We ran r2SCAN+rVV10 on P3̅m1 HfS2 with N at 6.2×10²⁰ cm⁻³ on 2.08% of S sites (bulk layered structure, superlattice of neutral dopant atoms, dopant-free r2SCAN+rVV10 cell parameters) (remark: not checked against measurements) and found that its ⟨Δa/a⟩ expected on full cell relaxation is -0.409 %, its (c − c₀)/c₀ expected on cell optimisation is -0.953 %, its fractional change in lattice spacing normal to c if the supercell were relaxed is -0.136 %, its linear lattice strain per unit dopant concentration is -6.58 Å³ and its computed band gap change due to dopant-induced lattice strain alone is -0.053 eV. We ran ωB97M-V/SMD//B3LYP-D4 on the reaction Si(OH)3-OH + H3PO4 + H3O⁺ (Si–O cleavage, aq) (reactants plus 3 explicit H2O, preformed etchant complex conc. 1 M, associative mechanism) (remark: this method missed its lab check) and found that its free energy of the pre-reaction complex with respect to the isolated reactants at 25 °C is 24.3 kJ/mol, its free energy of the Si–O bond-forming transition state TS1 relative to the isolated reactants at 25 °C is 48.9 kJ/mol, its ΔG(INT) vs. separated reactants (adduct, 25 °C) is 35.9 kJ/mol, its ΔG_TS2 relative to the free reactants (Si-O breaking, T = 25 °C) is 56.3 kJ/mol and its ΔG_PC relative to isolated reactants (T = 25 °C) is 23.4 kJ/mol. We ran HSE06-D3(BJ)//r2SCAN+rVV10 on the etch step (*Ge)2(*GeF)GeF + F(g) → (*Ge)2GeF2 + *GeF• (F• breaking the Ge-Ge dimer bond) on Ge(100)-(2×1):F with one F on each dimer atom (simulation cell with a 1.28 nm² cross-section parallel to the surface) (remark: not checked against measurements) and found that its E(product) − E(separated reactants) is -3.45 eV. We ran ωB97M-V/SMD//B3LYP-D4 on the intermediate in the aqueous cleavage of the Zn-O bond of Zn(OH)(H2O)2-OIn(OH)2(H2O) (a cluster model of an oxide of In, Ga, Zn or Sn, such as IGZO or ITO) by HF2⁻ (3 further explicit waters, etchant at 1 mol/L, a path on which the metal first binds the new group; at this point: with the bond whole and a new group other than water on the metal) and found that its Zn–O(leaving group) Wiberg bond index is 0.15, its intrinsic atomic orbital (IAO) charge on the Zn center is 1.57 e, its net atomic charge of the leaving O from IAO population analysis is -1.04 e and its WBI of the newly formed Zn–F bond is 0.18. We ran r2SCAN on an unsupported 1.14-nm-thick nanosheet with (001) faces, made of TaP (tantalum phosphide) (No. 109) (8 atomic planes, different top and bottom terminations (top: Ta), ordered array of 9 O adatoms per nm² on the upper surface) (remark: this method missed its lab check on elements' work functions) and found that its WF (avg. of top and bottom faces) is 5.45 eV. When gaseous Si(NEtMe)(OMe)2 (name: (ethylmethylamido)dimethoxosilicon) is calculated with binary-encounter-Bethe (BEB) theory on G0W0 levels//ωB97X-D3(BJ) (remark: not checked against measurements), the electron-impact TICS at 50 eV is 22.6 Å², the electron-impact TICS at 70 eV is 24.1 Å², the electron-impact TICS at 100 eV is 23.6 Å², the electron-impact TICS at 200 eV is 18.9 Å², the electron-impact TICS at 500 eV is 11.2 Å² and the electron-impact TICS at 1000 eV is 6.78 Å². When carbon on the oxygen site next to carbon on the oxygen site in HfZrO4 (HZO) (No. 7) (polar orthorhombic phase, Hf and Zr in alternate (001) planes, charge +1, spin 1/2, on the O site with 2 Hf and 2 Zr at a mean 2.19 Å and the O site with 2 Hf and 2 Zr at a mean 2.19 Å, about C1 symmetry, nucleus: O with 2 Hf at 2.11 to 2.24 Å and 2 Zr at 2.12 to 2.37 Å, 3.5 Å from the atom with the most spin) is calculated with DD-PBE0 on HSE06 geometries (remark: this charge is never the stable one), the isotropic ¹⁷O hyperfine constant A_iso is -11.8 MHz, the A_dip(¹⁷O) (A∥ = A_iso + 2A_dip) is -3.45 MHz, the eQV_zz/h at the ¹⁷O nucleus is -1.21 MHz and the ∫(ρ↑ − ρ↓) dV over the atom's Voronoi cell is 0.027 electrons. We ran HISS on a N3≡Ga• dangling bond near the SiO2/GaN polar-face interfaces (0.7 Å into the GaN from interface 1, the Ga face, (0001), of GaN against SiO2, total charge 0, reaction: among the atoms of Ga-H + HF, a step that breaks Ga-O and F-H and forms Ga-F and H-H) (remark: one path at one site in one model; a more direct path may be much lower; the H2 is bound to the site; an end point may not be fully relaxed; the top is that of the reactants' approach, before the bond breaks; the climb out of an intermediate well exceeds this barrier; more than one step, with one saddle converged; not checked against measurements) and found that its ΔE‡ (forward) is 0.30 eV.